| Crystal | Space group | Case | Theory | Remark | Result |
|---|---|---|---|---|---|
| 4H-SiC(0001), with one H on each top Si atom | - | MoO2Cl2 adsorbed, 0.98 nm² cell | r2SCAN+rVV10 | not checked against measurements; on the hexagonally stacked one of this polytype's two terraces | ΔE$_{ads}$ for the molecularly adsorbed state (negative = stable) -0.29 eV |
| amorphous InGaZnO$_{4}$ quenched at 3 K/ps | - | O atom (bonded to 1 In, 1 Ga and 1 Zn; 3.08 Å from the defect) at an O vacancy holding one H (charge -1; as H on metal; the missing O was bonded to 1 In, 1 Ga and 2 Zn; nearest metals Ga at 1.2 Å, Ga at 1.7 Å, Ga at 2.8 Å, Zn at 3.0 Å and In at 3.3 Å) | LAK on r2SCAN geometries | such values missed their lab check; a learned potential made the glass; it may ionize in a larger cell; metals trap two of the electrons, and in HSE06 such forms are almost never as stable as charge +1 | ¹⁷O quadrupolar coupling constant C_Q 4.95 MHz |
| bulk GaN (P63mc) in which cadmium occupies 6.25% of the gallium positions (impurity density 2.7×10²¹ cm⁻³) | - | periodic array of neutral dopants, at the undoped r2SCAN lattice, no spin-orbit coupling | HSE06 on r2SCAN geometries | not checked against measurements; its carriers are neither clearly free nor bound | spin magnetic moment per dopant atom 1 Bohr magnetons; Cd magnetic moment 0.07 Bohr magnetons; magnetic moment μ$_{NN}$ on the neighbors of Cd 0.72 Bohr magnetons |
| fcc metallic rhodium | - | B interstitial defect, in the lowest form on its migration path | r2SCAN | the same calculation in PBEsol missed its lab check | principal value of the isotropic elastic dipole tensor, P (positive = expansive) 15.3 eV |
| amorphous Al$_{2}$O$_{3}$ surface with an OH density of 7.2 nm⁻² | - | reaction [C6H4N3]* + MoCl5 → Cl* + [C6H4N3]MoCl4 at a full inhibitor layer of benzotriazole (bound by benzotriazole + OH* → C6H4N3* + H2O; 3.6 per nm²), 1.11 nm² cell, gas at 10 Pa | transition-state theory on optB88-vdW//r2SCAN+rVV10 | not checked against measurements; from a constrained structure, not a true saddle; one patch of a glass that a learned potential made; the slab has a lower form; with estimated vibrations | log10 of the net rate per site in s⁻¹ at 250 °C, ignoring competing reactions -17.2; log10 of the net rate per site in s⁻¹ at 400 °C, ignoring competing reactions -13.9; log10 of the net rate per site in s⁻¹ at 550 °C, ignoring competing reactions -11.8 |
| HCO* dissociation to CH* + O* on the RhAl(110) surface exposing both Al and Rh | - | - | optB88-vdW//rev-vdW-DF2 | not checked against measurements | reaction energy at infinite separation of the adsorbed species -0.29 eV |
| La$_{2}$O$_{3}$(0001) (hexagonal phase, clean surface) | - | N atom (in C2H6N; bonded to 2 C, and to 2 La of the surface) of the adsorbed product of the step Hf(NMe2)4 → Hf(NMe2)3* + NMe2*, coverage 0.83 per nm² | r2SCAN+rVV10 | the product may have lower forms | length of the shortest nitrogen–carbon bond 1.45 Å; longest N–C bond 1.47 Å; shortest N(adsorbate)–La(surface) bond length 2.56 Å; length of the longest bond from nitrogen to surface lanthanum 2.69 Å; Δz above the uppermost heavy atom of the adsorbate-free surface 0.9 Å |
| SiMe3Cl adsorbed on hydroxylated monoclinic ZrO2(-111), with 4.5 bridging OH per nm² | - | coverage 0.75 per nm², reacted: split into SiC3H9 (on O) and Cl (on Zr), 1 Si-Cl bond opened | RPBE-D3//r2SCAN+rVV10 | not checked against measurements; other products may be lower | reactive adsorption energy E$_{ads}$ vs. gas-phase adsorbate (more negative = stronger binding) -1.71 eV |
| dysprosium(III) oxide | Ia$\bar{3}$ | Cu interstitial defect | HSE06 | a lower state may be missing; the carriers may be the host's own; less sure for a partly filled d or f shell; the host's gap may be too narrow; this method missed its lab check | (+2/+1) defect level above the top of the valence band 1.27 eV; (+2/+1) defect level below the bottom of the conduction band 4.20 eV; (+1/-1) defect level above the top of the valence band 4.77 eV; (+1/-1) defect level below the bottom of the conduction band 0.70 eV |
| gas-phase dissociative electron attachment e⁻ + GeCl2(PMe3) → GeCl2⁻ + PMe3 | - | - | B2GP-PLYP-D3(BJ)//ωB97X-D3(BJ) | not checked against measurements | reaction threshold energy from thermochemistry at 0 K -0.20 eV |
| SiCl$_{2}$I(ads) → SiCl$_{2}$(ads) + I(ads) on Si-terminated C54-phase TiSi$_{2}$(111) | - | - | r2SCAN+rVV10//rev-vdW-DF2 | not checked against measurements | reaction energy at infinite separation of the adsorbed species -0.17 eV |
| wurtzite AlN doped with 41.7% Gd on the cation sites | - | stress-free, one quasi-random Al28Gd20N48 cell, single domain | HSE06 | not checked against measurements | C11 213 GPa; C12 114 GPa; C13 115 GPa; C33 199 GPa; C44 63 GPa |
| a-InGaO (In:Ga = 2:1) | - | In atom (bonded to 6 O; 3.23 Å from the defect) at interstitial H (charge -1; as H on metal; nearest metals In at 1.9 Å, In at 1.9 Å, Ga at 2.5 Å, Ga at 2.6 Å and In at 3.2 Å) | HSE06 on r2SCAN geometries | such values missed their lab check, which had only other elements; a learned potential made the glass; usually not the lowest form at this charge; includes a lasting rearrangement of the glass | ¹¹⁵In C_Q -167 MHz |
| reaction W(OH)$_{2}$(g) + e⁻ → W(OH)⁺(g) + OH(g) + 2e⁻ | - | - | B2GP-PLYP-D3(BJ)//ωB97X-D3(BJ) | not checked against measurements; a ground state's spin is unsure | reaction threshold energy from thermochemistry at 0 K 12.86 eV |
| aqueous-phase Si-N cleavage by HF + H$_{3}$PO$_{4}$ in Si(NH$_{2}$)$_{3}$-NH$_{2}$ (SiN cluster model) | - | 3 further explicit waters, etchant at 1 mol/L, its parts already together, associative path | PBE0-D3(BJ)/SMD//B3LYP-D4 | this method missed its lab check; the change with temperature is unreliable; ωB97M-V's Si-N barriers are far below those from measured etch rates | log₁₀(k$_{TST}$/s⁻¹) per bond (80 °C, [preassociated etchant] = 1 M) -3.3; log₁₀(k$_{TST}$/s⁻¹) per bond (160 °C, [preassociated etchant] = 1 M) -0.1 |
| first transition state in the aqueous cleavage of the Si-H bond of Si-H on the dimer of a nine-atom cage cut from Si(100) and capped with H (a cluster model of silicon) by F⁻ | - | 3 further explicit waters, etchant at 1 mol/L, associative path; at this point: Si-O forms and 2 H transfers | B3LYP-D4/C-PCM | - | d(Si–H) for the bond to the leaving group 1.488 Å; magnitude of the imaginary vibrational frequency 533 cm-1; length of the partially formed Si-O bond 2.163 Å; angle between the forming bond and the leaving-group bond 83 degrees |